First-principles data

Q: What does binary-encounter-Bethe (BEB) theory on G0W0 levels//ωB97X-D3(BJ) give for gaseous Re(OMe) (name: methoxorhenium) (remark: not checked against measurements)?
A: The total electron-impact ionization cross section at 8 eV is 0.269 Å², the total electron-impact ionization cross section at 10 eV is 1.02 Å², the total electron-impact ionization cross section at 12 eV is 2.10 Å², the total electron-impact ionization cross section at 15 eV is 3.78 Å², the total electron-impact ionization cross section at 20 eV is 6.31 Å² and the total electron-impact ionization cross section at 30 eV is 9.44 Å².

Q: What does r2SCAN ΔSCF on r2SCAN+rVV10 geometries give for a surface Ta atom (bonded to 5 N, and to Cl of the adsorbate; 0.6 Å below the adsorbate-free surface's top heavy atom; one of 4 alike) beside reacted SnCl4 (split into Cl2Sn (on Ta) and 2 × Cl (on Ta)) on adsorbate-free cubic-phase TaN(100) with structural distortion (areal coverage of 0.65 per square nanometer) (remark: its lab check passed, but had no case like this; the thin slab distorts; the surface is metastable, as it has a lower form; the slab is probably too thin, so it may be 0.4 eV off; its calibration, in a metal, may not carry over; other products may be lower)?
A: The core-level Ta 4f7/2 binding energy (from the Fermi level, calibrated to one measured line) is 24.06 eV.

Task: estimate the r2SCAN+rVV10 result for the ligand transfer O* + CCl4 → O-CCl3* + Cl*, which hands Cl to a top Ni atom (originally bonded to 5 O) on pristine NiO(100) surface (in-plane supercell area: 1.38 nm2) (remark: its electronic state is in doubt; other bonds change too).
Answer: zero-point correction to the activation barrier (from an intermediate) -0.06 eV and zero-point correction to the transition-state energy (relative to the separated reactants) -0.05 eV

Task: estimate the r2SCAN result for an O atom (bonded to 4 In; 3.38 Å from the defect) at interstitial H (charge +1; as a hydroxyl; nearest metals In at 2.4 Å, In at 2.6 Å, In at 2.7 Å, In at 2.8 Å and In at 3.1 Å) in In-Ga-Zn oxide (amorphous, 10:1:1 metal atomic ratio) (remark: not checked against measurements; a learned potential made the glass; without the cell's charged background, about 0.2 eV higher per unit of positive charge; with the core hole its sign may differ).
Answer: initial-state O 1s binding-energy shift (relative to its element's mean in the defect-free film) 0.04 eV and initial-state O 1s binding-energy shift (relative to the same atom without the defect) 0.02 eV

Task: estimate the ωB97X-D3(BJ) result for the transition state of the gas-phase protolysis Ti(CH3)2Cp2 + N2H4 → Ti(NH2NH)(CH3)2Cp + CpH (singlet path).
Answer: H-C distance (forming bond) 1.44 Å and H-C Mayer bond order (forming bond) 0.53

Task: estimate the RPBE//rev-vdW-DF2 result for the reaction AlH(hfac)* → Al(hfac)* + H* on Al/Cu-terminated θ-CuAl2(101) (hfac: hexafluoroacetylacetonate).
Answer: activation barrier from the adsorbed reactant 0.58 eV

Q: What does HSE06 on r2SCAN geometries give for an O atom (bonded to 2 Ga and 2 Zn; to 2 Ga and 1 Zn without the defect; 2.54 Å from the defect) at interstitial H (charge -1; as H on metal; nearest metals Ga at 1.5 Å, Ga at 2.5 Å, Ga at 2.7 Å, In at 2.9 Å and In at 3.2 Å) in amorphous In-Ga-Zn oxide (In:Ga:Zn = 2:3:1) (remark: such values missed their lab check; a learned potential made the glass; usually not the lowest form at this charge)?
A: The quadrupole coupling C_Q of ¹⁷O is -4.58 MHz.

Q: What does HSE06 on r2SCAN+rVV10 geometries give for substoichiometric polar Pca2_1 Hf0.5Zr0.5O2 with uncompensated oxygen vacancies occupying 1.56% of the O sublattice ((001) film with εxx = εyy = 0% in the film plane, one Hf16Zr16O63 SQS supercell, homogeneous reversal via space group Pbcm, O atoms traversing the cation planes)?
A: The calculated band gap (at the transition state) is 2.79 eV.

Task: estimate the HSE06 result for Cl_O in cuprite Cu2O (total magnetization (μB): 1 for q = 0, 0 for q = -1, metastable minimum for q = -1) (remark: it has rearranged away from the named sites; one charge is never the lowest (negative U); such barriers missed their lab check, and real ones can be far lower).
Answer: classical capture barrier from the configuration-coordinate curves (electron capture at charge 0) 0.18 eV, Marcus capture barrier (electron capture at charge 0) 0.11 eV and Marcus capture barrier (hole capture at charge -1) 1.45 eV

Task: estimate the r2SCAN+rVV10//rev-vdW-DF2 result for the reaction CH2OH* → HCHO* + H* on Al/Cu-terminated η2-CuAl(001) (axes b < c < a) (remark: not checked against measurements).
Answer: reaction energy (each species adsorbed separately) -0.23 eV

Task: estimate the r2SCAN+rVV10 result for a substrate-free film of 4 cation layers cut parallel to (110) from crystalline TiO2 of the α-PbO2 structure type (Pbcn) (orientation given for a 4.5 × 5.5 × 4.9 Å bulk cell, each surface carrying 2 adsorbed HF per 35 Å²) (remark: not checked against measurements; sensitive to the arrangement of H).
Answer: magnitude of the difference between its faces' vacuum levels 0.00 eV and change in ionisation energy from the bare film (from the bulk band edge, mean of both faces) 0.59 eV

Task: estimate the HSE06 result for the (N_Ge–V_Ge) defect complex in diamond-cubic Ge (at the measured lattice, charge 0, spin 1/2, about Cs symmetry, nucleus: Ge with 4 Ge at 2.44 to 2.48 Å, 5.86 Å from the atom with the most spin, mean of 2 alike) (remark: probably depends on the cell's size; sensitive to the k-mesh; rough, as it's sensitive to the k-mesh; the isotropic part lacks core polarization).
Answer: isotropic ⁷³Ge hyperfine coupling a -10.8 MHz and axial ⁷³Ge hyperfine coupling b (A∥ = a + 2b) -2.28 MHz